Simulation summary

formula  space group  case  method  remark  result  experimental value
NaMnWO<sub>4</sub>  P4<sub>1</sub>22, no. 91  -  PBE+U  -  atomic volume 13.1 Å³ per atom  -
CdHgSSe  R3m  -1.5% uniaxial strain along [0001]  r²SCAN  -  E<sub>strain</sub> 1.226 meV per atom; uniaxial stress (tension positive) -0.898 GPa  -
BaTiO<sub>2</sub>S  Pm, no. 6  -2.4% strain applied along the [010] axis  LDA  doubtful  conduction-band effective mass 0.63 m_e  -
Ag2Cu2Al  Immm  -2.4% biaxial strain in the (100) plane  EAM (force field)  -  atomic volume 14.9 Å³ per atom  -
Pb<sub>2</sub>SnTiO<sub>6</sub>  R3m, no. 160  -  r²SCAN+rVV10  -  directional harmonic mean hole mass ⟨1/m<sub>h</sub>*⟩⁻¹ 0.766 m_e  -
Cu<sub>2</sub>Cd<sub>3</sub>P<sub>10</sub>  R3m, no. 160  under uniaxial strain of +1% in the [1-100] direction, other dimensions fixed  PBE  doubtful  directional harmonic mean hole mass ⟨1/m<sub>h</sub>*⟩⁻¹ 0.471 m_e  -
anatase titania  -  under uniaxial strain of +2.4% in the [001] direction, other dimensions fixed  rev-vdW-DF2  -  E<sub>strain</sub> 3.583 meV per atom; uniaxial stress (tension positive) 4.072 GPa  -
LaNdO3  P3m1  +1.6% biaxial strain in the (0001) plane  LDA  -  out-of-plane strain ε<sub>⊥</sub> for the (0001) orientation -2.066 %  -
SnGeSe<sub>4</sub>  I-4, no. 82  +0.75% biaxial strain parallel to (001)  PBE  -  out-of-plane strain ε<sub>⊥</sub> for the (001) orientation -0.770 %  -
GeSi<sub>5</sub>  P3m1, no. 156  -  PET-OMat-S (machine-learned potential)  -  E<sub>form</sub> 0.01 eV per atom  -
matlockite PbFCl  -  -3% biaxial strain parallel to (100)  PBEsol  -  min. optical phonon freq. at Γ (imag. as negative) 45.51 1/cm; ε<sub>∞</sub> (isotropic average) 4.883; n<sub>∞</sub> (orientational average) 2.210  unstrained PbFCl (P4/nmm): refractive index 2.15 (single crystal, at 420 nm)
monoclinic HfO2  P21/c  -  PBE  doubtful: it includes the strain energy of another functional's geometry  total energy relative to the CaF₂-type structure -81.61 meV per atom  -
ZrVS<sub>4</sub>  P-6m2, no. 187  +1% biaxial strain parallel to (0001)  PBE+D3(BJ)  -  DOS within ~0.2 eV of E<sub>F</sub> 0.351 states/eV per atom; spin polarization around the Fermi energy -50.97 %; largest local magnetic moment (spin contribution) 0.741 μB; E<sub>strain</sub> 2.299 meV per atom; mean in-plane stress (negative in compression) 1.897 GPa  -
CrTiC<sub>2</sub>  R-3m, no. 166  -  SevenNet-0 (machine-learned potential)  -  elastic stiffness constant C<sub>44</sub> 144.3 GPa; Poisson's ratio from the Hill-averaged bulk and shear moduli 0.329; longitudinal sound velocity v<sub>l</sub> (polycrystalline) 8.514 km/s; transverse sound velocity v<sub>t</sub> of the polycrystalline aggregate 4.299 km/s; θ<sub>D</sub>^el 685.8 K  -
HfSnS<sub>4</sub>  P2/m, no. 10  +1.5% biaxial strain parallel to (100)  PBE+D3(BJ)  without LO-TO splitting  maximum zone-center phonon frequency (no LO-TO splitting) 319 1/cm  -
Na2KS3  Amm2  +1.5% uniaxial strain along [100]  PET-OMAD-S (machine-learned potential)  -  atomic volume 24.9 Å³ per atom  -